Calculated properties

With optB88-vdW//r2SCAN+rVV10, we obtain for the reaction O-H* + MoO2Cl2 → O-MoO2Cl* + HCl at a full inhibitor layer of trimethoxy(phenyl)silane (bound by SiPh(OMe)3 + H* → SiC8H11O2* + CH4O; 1.8 per nm²) on a-Al2O3 with an OH site density of 7.2 sites/nm² (cell footprint 1.11 nm²) (remark: not checked against measurements; one patch of a glass that a learned potential made; the slab has a lower form) a TS energy relative to separated reactants of 0.08 eV, an activation energy Ea referenced to the adsorbed state of 0.90 eV, an adsorbed-product state energy with respect to the isolated reactants of 0.04 eV and a ΔE, separated reactants → separated products of -0.39 eV.
With r2SCAN+rVV10, we obtain for the reaction Hf(NMe2)4 → HfC8H24N4(H)* (in which the surface's O-H bond parts, with what it took from the surface in brackets; Hf(NMe2)4 = tetrakis(dimethylamido)hafnium) at a full inhibitor layer of imidazole (bound by imidazole + OH* → C3H3N2* + H2O; 3.3 per nm²) on a-HfO2 with an OH site density of 6.7 sites/nm² (cell footprint 1.19 nm²) (remark: not checked against measurements; from a constrained structure, not a true saddle; one patch of a glass that a learned potential made; the true top may be higher) a TS energy relative to separated reactants of -1.16 eV.
Calculations on the reaction Ru(chd)(CO)3 → Ru(chd)(CO)2* + CO* (Ru(chd)(CO)3 = tricarbonyl(1,3-cyclohexadiene)ruthenium) on bare Pt(111) surface (cell footprint 1.07 nm²) with optB88-vdW//r2SCAN+rVV10 (remark: r2SCAN+rVV10 missed its lab check on barriers; a higher saddle may lie on the way; an unconfirmed saddle; its electronic state is in doubt) yield a TS energy relative to separated reactants of -2.37 eV.
With rev-vdW-DF2//r2SCAN+rVV10, we obtain for the reaction [C5H14NSi]* + Hf(NMe2)4 → NMe2* + [C5H14NSi]Hf(NMe2)3* (Hf(NMe2)4 = tetrakis(dimethylamido)hafnium) at a full inhibitor layer of (dimethylamino)trimethylsilane (bound by SiMe3(NMe2) → SiC5H14N* + ½ H2; 2.2 per nm²) on bare Ru(10-10) surface (cell footprint 0.92 nm²) (remark: not checked against measurements; a structure isn't fully relaxed; from a constrained structure, not a true saddle; its electronic state is in doubt; r2SCAN+rVV10's magnetism here may be an artefact) a TS energy relative to separated reactants of 2.68 eV.
With r2SCAN+rVV10, we obtain for the reaction HfCp(NMe2)3 → C11H22HfN3* + H* (by C-H scission; HfCp(NMe2)3 = (cyclopentadienyl)tris(dimethylamido)hafnium) at a full inhibitor layer of octylphosphonic acid (bound by OctPO3H2 → PC8H18O3* + ½ H2; 5.4 per nm²) on bare Cu(111) surface (cell footprint 1.48 nm²) (remark: not checked against measurements; a surface atom is drawn up, over an unknown barrier; from a constrained structure, not a true saddle; its electronic state is in doubt) a TS energy relative to separated reactants of 4.29 eV, an activation energy Ea referenced to the adsorbed state of 4.86 eV and a TS energy on the inhibited surface relative to that on the uninhibited surface, each at its best site of 4.94 eV.
Calculations on the reaction MoOCl4 → MoOCl3* + Cl* (opening one of the surface's Si-Ge bonds) on Si0.5Ge0.5(100), with OH on each dimer's Si and H on its Ge, on alternate sides of the row (1.22 nm² cell) with rev-vdW-DF2//r2SCAN+rVV10 (remark: r2SCAN+rVV10 missed its lab check on barriers; a lower path may exist; one random arrangement of the alloy; the saddle covers only part of the step; the saddle may be that of another motion) yield a TS energy relative to separated reactants of -0.20 eV.
Calculations on the reaction O-H* + RuCpEt(CO)2 → O-RuEt(CO)2* + CpH (RuCpEt(CO)2 = dicarbonyl(cyclopentadienyl)(ethyl)ruthenium) at a full inhibitor layer of bis(dimethylamino)dimethylsilane (bound by SiMe2(NMe2)2 + H* → SiC4H12N* + C2H7N; 2.1 per nm²) on a-SiO2 with an OH site density of 4.1 sites/nm² (cell footprint 1.45 nm²) with rev-vdW-DF2//r2SCAN+rVV10 (remark: not checked against measurements; an unconfirmed saddle; one patch of a glass that a learned potential made; the slab has a lower form) yield a TS energy relative to separated reactants of 1.78 eV, an activation energy Ea referenced to the adsorbed state of 2.50 eV and a TS energy on the inhibited surface relative to that on the uninhibited surface, each at its best site of 1.35 eV.
With optB88-vdW//r2SCAN+rVV10, we obtain for the reaction MoO2Br2 → MoO2Br* + Br* at a full inhibitor layer of bis(dimethylamino)dimethylsilane (bound by SiMe2(NMe2)2 → SiC4H12N* + C2H6N*; 1.3 per nm²), less one molecule per cell, on bare W(110) surface (cell footprint 1.48 nm²) (remark: not checked against measurements; an unconfirmed saddle; other bonds change too) a TS energy relative to separated reactants of -4.31 eV and a TS energy on the inhibited surface relative to that on the uninhibited surface, each at its best site of 0.65 eV.
Calculations on the reaction N-H* + Hf(NMe2)4 → N-Hf(NMe2)3* + HNMe2 (Hf(NMe2)4 = tetrakis(dimethylamido)hafnium) at a full inhibitor layer of pinacolborane (bound by HBpin + H* → BC6H12O2* + H2; 1.7 per nm²), less one molecule per cell, on amorphous Si3N4 surface with 4.3 NH2 nm⁻² and 4.3 NH nm⁻² (cell footprint 1.16 nm²) with rev-vdW-DF2//r2SCAN+rVV10 (remark: not checked against measurements; its edge-sharing tetrahedra may be unusually reactive; one patch of a glass that a learned potential made; the slab has a lower form) yield a TS energy relative to separated reactants of -0.79 eV, a TS energy on the inhibited surface relative to that on the uninhibited surface, each at its best site of -0.15 eV, an adsorbed-product state energy with respect to the isolated reactants of -0.93 eV and a ΔE, separated reactants → separated products of -0.48 eV.
With optB88-vdW//r2SCAN+rVV10, we obtain for the reaction Y(MeCp)3 → Y(MeCp)2* + MeCp* (Y(MeCp)3 = tris(methylcyclopentadienyl)yttrium) at a full inhibitor layer of butanethiol (bound by BuSH → C4H9S* + ½ H2; 5.6 per nm²), less one molecule per cell, on clean TiN(100) (cell footprint 1.78 nm²) (remark: not checked against measurements; a surface atom is drawn up, over an unknown barrier; from a constrained structure, not a true saddle; its electronic state is in doubt; the reference layer relaxed to a lower form) a TS energy relative to separated reactants of 6.81 eV, an activation energy Ea referenced to the adsorbed state of 7.71 eV and a TS energy on the inhibited surface relative to that on the uninhibited surface, each at its best site of 7.51 eV.
With rev-vdW-DF2//r2SCAN+rVV10, we obtain for the reaction Hf(NMe2)4 → Hf(NMe2)3* + NMe2* (Hf(NMe2)4 = tetrakis(dimethylamido)hafnium) at a full inhibitor layer of 3-hexyne (bound by hexyne + H* → C6H11*; 2.7 per nm²), less one molecule per cell, on amorphous MoO3 slab with a surface OH density of 4.1 per nm², modeling the native oxide on molybdenum (cell footprint 1.46 nm²) (remark: not checked against measurements; a surface atom is drawn up, over an unknown barrier; from a constrained structure, not a true saddle; one patch of a glass that a learned potential made) a TS energy relative to separated reactants of -0.83 eV and a TS energy on the inhibited surface relative to that on the uninhibited surface, each at its best site of 0.25 eV.
With optB88-vdW//r2SCAN+rVV10, we obtain for the reaction O-[C3H9Si]* + MoO2Cl2 → O-MoOCl2(O[C3H9Si])* at a full inhibitor layer of (dimethylamino)trimethylsilane (bound by SiMe3(NMe2) + H* → SiC3H9* + C2H7N; 2.3 per nm²), less one molecule per cell, on rutile SnO2(110) bearing 4.7 on-top (terminal) OH and 4.7 bridging OH per square nanometre (cell footprint 1.29 nm²) (remark: not checked against measurements; a structure isn't fully relaxed; from a constrained structure, not a true saddle; sensitive to the slab's thickness) a TS energy relative to separated reactants of 0.90 eV and an activation energy Ea referenced to the adsorbed state of 1.74 eV.